Calculated properties

β-ZrF4(100) with one added ZrF4 unit, reaction ZrCl2* + F* + HCl(g) → ZrCl3* + HF(g) at the added Zr atom (originally bonded to 6 F), 1.54 nm² cell by r²SCAN+rVV10 (remark: not checked against measurements) → reaction energy of the ligand's uptake 0.29 eV
chlorine-terminated m-HfO2(-111) with a Cl surface density of 9.2 nm⁻², reaction Hf(Me2amd)2* + Cl* + H(Me2amd)(g) → Hf(Me2amd)3* + HCl(g) (Me2amd = N,N'-dimethylacetamidinate) at a top Hf atom (originally bonded to 4 O and 3 Cl), periodic surface cell, 1.31 nm² in area by ωB97M-V//r²SCAN+rVV10 (remark: not checked against measurements; includes the strain of a crowded layer; may include a rearrangement of the surface) → reaction energy of the ligand's uptake 0.46 eV
fluorinated α-phase Al2O3(0001) with 10.2 F per square nanometre, reaction AlCl2* + F* + SiCl4(g) → AlCl3* + SiFCl3(g) at a top Al atom (originally bonded to 3 F and 3 O), on a reconstructed surface, cell area 1.37 nm² by HSE06-D3(BJ)//r²SCAN+rVV10 (remark: not checked against measurements; a state may be metastable; the starting site has a lower form; the surface has many rebuilt forms, and lower ones may exist) → reaction energy of the ligand's uptake -0.01 eV
bare rutile-phase SnO2(110) slab, reaction Sn(CF3COO)* + CF3COOH(g) → Sn(CF3COO)2* + H* (on O) at a top Sn atom (originally bonded to 5 O), periodic surface cell, 1.29 nm² in area by HSE06-D3(BJ)//r²SCAN+rVV10 (remark: not checked against measurements; a state may be metastable; sensitive to the slab's thickness) → reaction energy of the ligand's uptake -0.61 eV
fluorinated wurtzite ZnO(10-10) with 11.9 F/nm², reaction Zn* + F* + Si(CH3)3(OCH3)(g) → Zn(OCH3)* + SiF(CH3)3(g) at a top Zn atom (originally bonded to 4 F and 1 O), periodic surface cell, 1.34 nm² in area by r²SCAN+rVV10 (remark: not checked against measurements; the surface is metastable, as it has a lower form) → reaction energy of the ligand's uptake -0.58 eV
ZnF2(110) surface, reaction Zn(OCH3)* + F* + Si(CH3)3(OCH3)(g) → Zn(OCH3)2* + SiF(CH3)3(g) at a top Zn atom (originally bonded to 5 F), periodic surface cell, 1.65 nm² in area by r²SCAN+rVV10 (remark: not checked against measurements) → reaction energy of the ligand's uptake -0.39 eV
fluorinated monoclinic HfO2(-111), with 18.3 F per nm², reaction Hf(acac)3* + F* + Sn(acac)2(g) → Hf(acac)4* + SnF(acac)(g) at a top Hf atom (originally bonded to already come out onto the surface, 6.3 Å from its site, and has 6 F), in a rebuilt form of the surface, 1.31 nm² cell by ωB97M-V//r²SCAN+rVV10 (remark: not checked against measurements; a state may be metastable; crowded by its periodic images; the surface has many rebuilt forms, and lower ones may exist; the surface is metastable, as it has a lower form) → reaction energy of the ligand's uptake 0.33 eV
amorphous AlOF, reaction Al* + TMEDA(g) → Al(TMEDA)* (TMEDA = tetramethylethylenediamine) at a top Al atom (originally bonded to 4 F and 2 O), in a rebuilt form of the surface, 1.39 nm² cell by rev-vdW-DF2//r²SCAN+rVV10 (remark: not checked against measurements; a state may be metastable; one site of one small amorphous model) → reaction energy of the ligand's uptake -1.41 eV
MgF2(110) surface, reaction Mg* + NH3(g) → Mg(NH3)* at a top Mg atom (originally bonded to 5 F), periodic surface cell, 1.58 nm² in area by r²SCAN+rVV10 (remark: not checked against measurements) → reaction energy of the ligand's uptake -1.41 eV
β-Si3N4(0001) slab whose surface carries 6.0 F atoms and 6.0 NH species per nm², reaction Si* + F* + Ga(NMe2)3(g) → Si(NMe2)* + GaF(NMe2)2(g) at a top Si atom (originally bonded to 3 N and 1 F), periodic surface cell, 1.50 nm² in area by r²SCAN+rVV10 (remark: not checked against measurements) → reaction energy of the ligand's uptake 0.25 eV
(100)-oriented MgO with a clean surface, reaction Mg(CH3COO)* + CH3COOH(g) → Mg(CH3COO)2* + H* (on O) at a top Mg atom (originally bonded to 5 O), periodic surface cell, 1.41 nm² in area by HSE06-D3(BJ)//r²SCAN+rVV10 (remark: not checked against measurements; a state may be metastable) → reaction energy of the ligand's uptake -0.91 eV
six-coordinated surface site of GaF3(01-12), reaction Ga* + F* + Sn(acac)2(g) → Ga(acac)* + SnF(acac)(g) at a top Ga atom (originally bonded to 6 F), periodic surface cell, 2.01 nm² in area by RPBE//r²SCAN+rVV10 (remark: not checked against measurements) → reaction energy of the ligand's uptake -0.74 eV
anatase TiO2(101) fluorinated to 10.3 F per nm², reaction Ti* + F* + Sn(acac)2(g) → Ti(acac)* + SnF(acac)(g) at a top Ti atom (originally bonded to 4 O and 2 F), periodic surface cell, 1.16 nm² in area by ωB97M-V//r²SCAN+rVV10 (remark: not checked against measurements) → reaction energy of the ligand's uptake -0.37 eV
β-ZrF4 (-111) facet, reaction ZrBr* + F* + HBr(g) → ZrBr2* + HF(g) at a top Zr atom (originally bonded to 6 F), periodic surface cell, 1.80 nm² in area by r²SCAN+rVV10 (remark: not checked against measurements; a state may be metastable) → reaction energy of the ligand's uptake 0.56 eV
a-AlF3, reaction Al(acac)* + F* + Hacac(g) → Al(acac)2* + HF(g) at a top Al atom (originally bonded to 5 F), periodic surface cell, 1.39 nm² in area by ωB97M-V//r²SCAN+rVV10 (remark: not checked against measurements; crowded by its periodic images; one site of one small amorphous model) → reaction energy of the ligand's uptake -0.71 eV
LiF(100) surface, reaction Li* + F* + CH3OH(g) → Li(OCH3)* + HF(g) at a top Li atom (originally bonded to 5 F), periodic surface cell, 1.18 nm² in area by rev-vdW-DF2//r²SCAN+rVV10 (remark: not checked against measurements) → reaction energy of the ligand's uptake 1.02 eV
ScF3(100) at its fivefold site, reaction Sc(NMe2)* + F* + HNMe2(g) → Sc(NMe2)2* + HF(g) at a top Sc atom (originally bonded to 5 F), 1.62 nm² cell by RPBE//r²SCAN+rVV10 (remark: not checked against measurements; a state may be metastable) → reaction energy of the ligand's uptake 2.38 eV
(010) surface of fluorinated β-Ga2O3, 11.6 F atoms/nm², reaction Ga* + TMEDA(g) → Ga(TMEDA)* (TMEDA = tetramethylethylenediamine) at a top Ga atom (originally bonded to 3 F and 2 O), periodic surface cell, 1.37 nm² in area by ωB97M-V//r²SCAN+rVV10 (remark: not checked against measurements; the surface is metastable, as it has a lower form) → reaction energy of the ligand's uptake -2.88 eV
InF3(01-12) surface, reaction InH* + F* + H2(g) → InH2* + HF(g) at a top In atom (originally bonded to 6 F), periodic surface cell, 1.17 nm² in area by RPBE//r²SCAN+rVV10 (remark: not checked against measurements; a state may be metastable) → reaction energy of the ligand's uptake 0.52 eV
amorphous SiO2 with 4.1 F/nm², reaction Si* + F* + Hacac(g) → Si(acac)* + HF(g) at a top Si atom (originally bonded to 3 O and 1 F), periodic surface cell, 1.45 nm² in area by r²SCAN+rVV10 (remark: not checked against measurements; a state may be metastable; one patch of a glass that a learned potential made) → reaction energy of the ligand's uptake 0.47 eV
LaF3(0001) surface, reaction La(CH3)* + F* + CH4(g) → La(CH3)2* + HF(g) at a top La atom (originally bonded to 9 F), periodic surface cell, 1.33 nm² in area by rev-vdW-DF2//r²SCAN+rVV10 (remark: not checked against measurements) → reaction energy of the ligand's uptake 2.98 eV
CoCl2(10-14) surface, reaction Co(CH3)* + Cl* + CH4(g) → Co(CH3)2* + HCl(g) at a top Co atom (originally bonded to 5 Cl), periodic surface cell, 1.49 nm² in area by rev-vdW-DF2//r²SCAN+rVV10 (remark: not checked against measurements; another spin state is close in energy; its electronic state is in doubt) → reaction energy of the ligand's uptake 0.89 eV